Simulation summary

According to HSE06 hybrid DFT, RuCo6Ag3 (P3m1) (uniaxial [1-100] strain of +1.2%) has an average DOS within approximately ±0.2 eV of the Fermi level of 0.322 states/eV per atom, a spin polarisation of the electronic states near the Fermi level of -26.51 % and a largest atomic spin magnetic moment of 2.354 μ_B.

According to BEEF-vdW, MgPb4SSe4 (I4/m) has a reciprocal of the direction-averaged inverse hole effective mass of 0.250 m_0.

At the PET-OMat-S (machine-learned potential) level, Fe6ZnSi (P-6m2) shows a B_0 of 147 GPa.

At the GGA-PBEsol level, Sr2PdPt5Al4 (Cmmm) (remark: without LO-TO splitting) shows a highest phonon wavenumber at q = 0 (without LO–TO splitting) of 403 1/cm.

At the GGA-PBEsol level, Mg2ZrSnO6 (R3) shows a G_VRH of 88.08 GPa, an E_VRH of 223.9 GPa, a C11 of 291.5 GPa, a C12 of 121.4 GPa and a C13 of 99.76 GPa.

According to r2SCAN meta-GGA, MoFeGaC (P-3m1) has a magnetic moment per atom of 0.35 μB per atom.

According to GFN1-xTB (tight binding), Si7C6Ge (R3m) (under 1 GPa pressure) has an average DOS within approximately ±0.4 eV of the Fermi level of 0.228 states/eV per atom.

At the DD-PBE0 level, Si3CS8 (C2) shows a computed lowest direct band-gap energy E_dir of 3.874 eV.